Crystal, Space group, Case, Theory, Remark, Result
Ca-Zr co-doped wurtzite AlN with 16.7% Ca and 16.7% Zr on the cation sites, -, "(0001) film, εxx = εyy = -1%, single SQS cell (Al32Ca8Zr8N48)", r2SCAN+rVV10, not checked against measurements, stiffened longitudinal acoustic velocity along c 8.39 km s⁻¹
gaseous SbH2I, -, name: dihydridoiodoantimony, ωB97X-D3(BJ), -, "harm. freq. (mode 1/6, ascending) 224 cm⁻¹; harm. freq. (mode 2/6, ascending) 597 cm⁻¹; harm. freq. (mode 3/6, ascending) 616 cm⁻¹; harm. freq. (mode 4/6, ascending) 864 cm⁻¹; harm. freq. (mode 5/6, ascending) 2014 cm⁻¹; harm. freq. (mode 6/6, ascending) 2018 cm⁻¹"
Si-terminated C49-TiSi2(021) slab (cell edges a < c < b) with adsorbed O2, -, -, RPBE//rev-vdW-DF2, "the same calculation in rev-vdW-DF2 missed its lab check on binding energies; some starts fell apart, so it may be short-lived", free energy of adsorption with harmonic vibrational contributions at 200 °C and 10 Pa -0.88 eV; free energy of adsorption with harmonic vibrational contributions at 300 °C and 10 Pa -0.63 eV; free energy of adsorption with harmonic vibrational contributions at 400 °C and 10 Pa -0.39 eV
"three-coordinated Si bonded to one Ge, one O and one Si near the interface of HfO2/SiO2 on Si0.5Ge0.5(001) biaxially strained to Si", -, "0.7 Å into the Si0.5Ge0.5 from interface 1, the upper (001) face of Si0.5Ge0.5 against SiO2, total charge 0, reaction: Si• + H2 → Si-H + H", RPBE, "one path at one site in one model; the released atom ends up bonded, not free; the same calculation in HSE06 missed its lab check", "initial-state energy on the reaction path, measured from the bare neutral dangling bond and isolated H2 0.37 eV; energy of the transition state with respect to the neutral dangling bond plus free H2 1.18 eV; reaction energy referenced to isolated reactants, with the products fully separated 1.27 eV"
amorphous InGaZnO4, -, "O atom (bonded to 2 In, 1 Ga and 1 Zn; 2.67 Å from the defect) at interstitial H (charge -1; as H on metal; nearest metals Zn at 1.7 Å, Zn at 1.8 Å, In at 2.2 Å, Zn at 2.5 Å and In at 3.2 Å)", LAK on r2SCAN geometries, such values missed their lab check; a learned potential made the glass; usually not the lowest form at this charge, NQCC C_Q for ¹⁷O 1.60 MHz
"missing O atom with N added, near the boundary of amorphous HfO2 on amorphous InGaZn4O7", -, "in the amorphous HfO2, 1.0 Å away from interface 1", HSE, one site in one model; includes a wider rearrangement of the stack; not checked against measurements, "binding energy of N relative to a free N atom (positive if bound), charge state +1 before and after binding 4.78 eV"
(11-26)/(11-26) symmetric tilt interface with common [1-100] axis between two grains of hcp Os, -, -, GGA-PBEsol, the same calculation in r2SCAN missed its lab check, interfacial energy of the grain boundary 2.503 J m⁻²
4H-SiC, -, "B-for-Si substitution (B_Si), at the 2b Wyckoff position with 4 C nearest neighbours, average distance 1.89 Å", r²SCAN, -, boron Bader net charge at a total defect charge of -1 1.77 e
wurtzite GaN, P63mc, "Ru on Ga's site, in the growth that favours it most, with chemical potentials relative to the elements of -0.79 eV for Ru and -0.27 eV for Ga", r2SCAN with HSE06 band edges + a polaron self-interaction correction, not checked against measurements, defect formation energy of the 0 charge state for EF at the valence band edge 5.09 eV
"hydroxylated α-Al2O3(0001), with 15.3 bridging OH per nm²", -, "band of the O-H stretch of OH bonded to two Al (one mode per cell) at the reacting site before the step O-H* + O-MoF5* → (O)2MoF4* + HF (earlier: MoF6 binds at O-H and loses F as HF), 1.4 nm² cell", GGA-PBEsol, -, ⟨d⟩ of the stretching bonds 0.968 Å
β-Si3N4(0001) terminated with 6.0 NH2/nm² and 6.0 NH/nm², -, "etch step (*N)SiF3 + PF5(g) → *N(PF4) + SiF4(g) (PF5 breaking the last Si-N back bond; once the site has reacted with 2 HF; the site also has a dative bond), 1.50 nm² surface cell", HSE06-D3(BJ)//r2SCAN+rVV10, r2SCAN+rVV10 missed its lab check on barriers; a higher saddle may lie on the way; other bonds change too; the by-product is still bonded; the reference surface relaxed to a lower form, reverse barrier from the adsorbed products 1.39 eV
the reaction HF* → F* + H* on N/Ti-terminated TiN(100), -, -, r2SCAN+rVV10//rev-vdW-DF2, "the same calculation in rev-vdW-DF2 missed its lab check; no saddle, as the path falls straight to the products; a reactant or product has no intact minimum", E_max of the proposed path vs. gas-phase reactant -0.71 eV